First-principles data

Task: estimate the HSE12s result for a neutral vacant platinum site (site 1 of 4) in monoclinic Pt8Sr3Zn (Cm) (36-atom cell).
Answer: density of states N(E) averaged over approximately E_F ± 0.4 eV 0.375 states/eV per atom

Q: What does LAK give for orthorhombic Be2Zr (Cmmm)?
A: The density of states N(E) averaged over approximately E_F ± 0.4 eV is 0.584 states/eV per atom.

Q: What does optB88-vdW give for In6AlP3As4 (Cm)?
A: The density of states N(E) averaged over approximately E_F ± 0.4 eV is 0.447 states/eV per atom.

Q: What does DFT (LDA) give for a magnesium substitutional on niobium in L21 AlNbRu2 (1 in 8)?
A: The density of states N(E) averaged over approximately E_F ± 0.4 eV is 0.440 states/eV per atom.

Q: What does DFT-PBEsol give for tetragonal Co5Fe3 (P4mm)?
A: The density of states N(E) averaged over approximately E_F ± 0.4 eV is 0.995 states/eV per atom, the spin polarization near the Fermi level is -61.84 % and the largest local magnetic moment (spin contribution) is 2.712 μB.

Task: estimate the MS-B86bl result for trigonal Hf3S4Te2 (P3m1).
Answer: density of states N(E) averaged over approximately E_F ± 0.4 eV 0.210 states/eV per atom

Q: What does DFT-HSE06 give for an indium substitutional on tin (next to 3 Si and 1 Sn) in monoclinic GeSi12Sn3 (Cm) (1 in 9) (remark: doubtful: the average over energy may be far from the value at the Fermi level itself, and can even change the other way)?
A: The density of states N(E) averaged over approximately E_F ± 0.4 eV is 0.043 states/eV per atom.

Q: What does HISS give for trigonal S3Se3Sn2Ta (P3m1)?
A: The density of states N(E) averaged over approximately E_F ± 0.4 eV is 0.194 states/eV per atom.

Task: estimate the HISS result for a neutral N interstitial in Zr3Pt2PdZn3 (P31m) (27-atom cell).
Answer: density of states N(E) averaged over approximately E_F ± 0.4 eV 0.447 states/eV per atom

Q: What does DFT-PBEsol give for a neutral vacant nickel site in rhombohedral CoNiSi2V2 (R-3m) (24-atom cell)?
A: The density of states N(E) averaged over approximately E_F ± 0.4 eV is 0.887 states/eV per atom, the total spin moment m_s of the cell is 0.000 μB and the largest local magnetic moment (spin contribution) is 0.000 μB.

Task: estimate the BLYP result for an oxygen substitutional on nitrogen in orthorhombic Hf2NZr (Cmmm) (1 in 9).
Answer: density of states N(E) averaged over approximately E_F ± 0.4 eV 0.546 states/eV per atom

Task: estimate the r²SCAN-L result for a neutral W-on-Cr antisite in WCr4 (I4/m) (25-atom cell).
Answer: density of states N(E) averaged over approximately E_F ± 0.4 eV 0.736 states/eV per atom

Q: What does optPBE-vdW give for a neutral N interstitial in CaMg4Ag2 (P42/mnm) (28-atom cell)?
A: The density of states N(E) averaged over approximately E_F ± 0.4 eV is 0.413 states/eV per atom.

Q: What does HISS give for a calcium substitutional on palladium (site 2 of 2) in D022 Pd3Ta (1 in 27)?
A: The density of states N(E) averaged over approximately E_F ± 0.4 eV is 0.297 states/eV per atom.

Q: What does DFT (LDA) give for tetragonal As2SbSn4 (I-42m)?
A: The density of states N(E) averaged over approximately E_F ± 0.4 eV is 0.349 states/eV per atom.

Q: What does r²SCAN+SOC give for neutral antisite gallium on the lanthanum sublattice in tetragonal Au2GaLaSi (P4/nmm) (40-atom cell)?
A: The density of states N(E) averaged over approximately E_F ± 0.4 eV is 0.374 states/eV per atom.

Task: estimate the DFT-HSE06 result for monoclinic Au3Cd2Cu10La6Sn9 (C2) (middle pair).
Answer: density of states N(E) averaged over approximately E_F ± 0.4 eV 0.335 states/eV per atom

Task: estimate the DFT-r2SCAN result for a titanium substitutional on molybdenum in D019 Ir3Mo (1 in 6).
Answer: density of states N(E) averaged over approximately E_F ± 0.4 eV 0.532 states/eV per atom

Q: What does vdW-DF-cx give for orthorhombic Co2NiPd2Si10 (Immm)?
A: The density of states N(E) averaged over approximately E_F ± 0.4 eV is 0.221 states/eV per atom.

Task: estimate the DFT-PBEsol result for tetragonal Co2Fe5Ni (I4/mmm).
Answer: density of states N(E) averaged over approximately E_F ± 0.4 eV 0.890 states/eV per atom, spin polarization near the Fermi level -53.09 % and largest local magnetic moment (spin contribution) 2.697 μB

Q: What does HISS give for a zirconium substitutional on tantalum in 2H-tantalum disulfide (1 in 8) (remark: doubtful: the cells may differ in a second way, such as a distortion that only some of them made, so their differences needn't come from the stated change)?
A: The density of states N(E) averaged over approximately E_F ± 0.4 eV is 0.353 states/eV per atom.

Q: What does DFT-PBEsol give for W2Rh3Zn (P4/mmm)?
A: The density of states N(E) averaged over approximately E_F ± 0.4 eV is 0.569 states/eV per atom.

Q: What does DFT-PBEsol give for a chlorine substitutional on sulfur in monoclinic PSSe2Y4 (P2/m) (1 in 4)?
A: The density of states N(E) averaged over approximately E_F ± 0.4 eV is 0.391 states/eV per atom.

Task: estimate the OFR2 result for a neutral Sr vacancy in Sr2Pd4Zn3In (P-4m2) (30-atom cell).
Answer: density of states N(E) averaged over approximately E_F ± 0.4 eV 0.374 states/eV per atom